{"compound": "CdCl2", "space_group": "R-3m", "system": "freestanding sheet, thickness of 3 layers", "method": "HSE06@PBE", "ionization potential (IP) [eV]": 8.91}
{"compound": "YScCTe", "space_group": "P63mc", "system": "(11-20) surface, 5.5 Å film", "method": "DFT-PBEsol", "ionization potential (IP) [eV]": 4.01}
{"compound": "(11-20) SrMg5P4 surface", "space_group": "P-3m1", "system": "t_film = 4.2 Å", "method": "HLE16", "ionization potential (IP) [eV]": 5.14}
{"compound": "CsLaSTe", "space_group": "R3m", "system": "(11-20) surface, 6.7 Å film", "method": "optB88-vdW", "ionization potential (IP) [eV]": 3.90}
{"compound": "(100) Cs2PbF2Cl2 surface", "space_group": "I4/mmm", "system": "t_film = 12.2 Å", "method": "DFT-r2SCAN", "ionization potential (IP) [eV]": 5.17}
{"compound": "ThSe2Cl2", "space_group": "C2/m", "system": "freestanding sheet, number of layers: 1", "method": "HSE06+D3(BJ)", "ionization potential (IP) [eV]": 6.57}
{"compound": "ZrO2", "system": "(110)-oriented slab, thickness ~7 Å, Hf replacing the outermost Zr atoms", "method": "WC", "ionization potential (IP) [eV]": 6.10}
{"compound": "CsHg2GaTe4", "space_group": "I222", "system": "(001) surface, 18.9 Å film", "method": "rMS-RPBEl", "ionization potential (IP) [eV]": 5.29}
{"compound": "(10-10) Na3Ba3PBi2 surface", "space_group": "P-62m", "system": "t_film = 7.2 Å", "method": "HISS", "ionization potential (IP) [eV]": 3.21}
{"compound": "(010) Cu2SiS2Se surface", "space_group": "Imm2", "system": "t_film = 16.5 Å", "method": "DFT-HSE06", "ionization potential (IP) [eV]": 5.27}
{"compound": "(11-20) KYO2 surface", "space_group": "P63/mmc", "system": "t_film = 3.4 Å", "method": "DFT-HSE06", "ionization potential (IP) [eV]": 4.81}
{"compound": "Mg2AuGaSe4", "space_group": "I-42m", "system": "(100) surface, 8.9 Å film", "method": "DFT-HSE06", "ionization potential (IP) [eV]": 6.51}
{"compound": "Sr2AuSb", "space_group": "Fm-3m", "system": "(110) surface, 13.7 Å film", "method": "DFT-r2SCAN", "ionization potential (IP) [eV]": 3.27}
{"compound": "(100) Cs2GeCl5Br surface", "space_group": "I4mm", "system": "t_film = 7.3 Å", "method": "DFT-r2SCAN", "ionization potential (IP) [eV]": 7.01}
{"compound": "ordered Mg0.5Hg0.5S", "system": "(010)-oriented slab, film thickness ~9 Å, plane indexed on the ordered lattice, Zn replacing the outermost Hg atoms", "method": "vdW-DF3-opt1", "ionization potential (IP) [eV]": 6.21}
{"compound": "ZrPt2Se5Te", "space_group": "Cm", "system": "freestanding sheet, thickness of 3 layers", "method": "r2SCAN+rVV10", "remark": "doubtful", "ionization potential (IP) [eV]": 5.07}
{"compound": "TlO3Cl", "space_group": "R3m", "system": "(11-20) surface, 6.0 Å film", "method": "DFT (LDA)", "ionization potential (IP) [eV]": 6.94}
{"compound": "(001) Ba2Ag2S2Se surface", "space_group": "C2/m", "system": "t_film = 5.9 Å", "method": "DFT-PBEsol", "ionization potential (IP) [eV]": 4.18}
{"compound": "(001) InGaAl2O6 surface", "space_group": "C2/c", "system": "t_film = 7.8 Å", "method": "r2SCAN+D3(BJ)", "ionization potential (IP) [eV]": 6.86}
{"compound": "(100) ordered GaP0.6As0.4 surface", "space_group": "Imm2", "system": "t_film = 3.9 Å", "method": "r2SCAN+D4", "ionization potential (IP) [eV]": 5.68}
{"compound": "RaSnF6", "space_group": "R-3", "system": "(11-20) surface, 11.3 Å film", "method": "DFT-PBEsol", "ionization potential (IP) [eV]": 9.13}
{"compound": "K2ThAu2Te4", "space_group": "C2/m", "system": "(010) surface, 9.1 Å film", "method": "HSEsol", "ionization potential (IP) [eV]": 4.75}
{"compound": "Pd2GeO6", "system": "neutral oxygen vacancy defect (next to 3 Pd) in a sheet, calculated in a cell of 27 atoms", "method": "LAK", "remark": "doubtful", "ionization potential (IP) [eV]": 8.00}
{"compound": "(010) CdHg4SSe4 surface", "space_group": "Imm2", "system": "t_film = 6.5 Å", "method": "DFT-PBEsol", "ionization potential (IP) [eV]": 5.27}